Computed values

rhombohedral ScInO$_{3}$ (R3c, No. 161) was studied in PBE (remark: without LO-TO splitting), where its top zone-centre optical mode equals 606 cm^-1.